Computed values

clean TiN(100), surface Ti atom (bonded to 5 N, and to S of the adsorbate; 0.4 Å above the adsorbate-free surface's top heavy atom) beside adsorbed atomic S, 0.86 nm⁻² coverage by PBEsol ΔSCF on r2SCAN+rVV10 geometries (remark: its lab check passed, but had no case like this; its calibration, in a metal, may not carry over; a bond of the surface opens) => Ti 2p3/2 binding energy (referenced to the Fermi level, calibrated to one measured line) 455.07 eV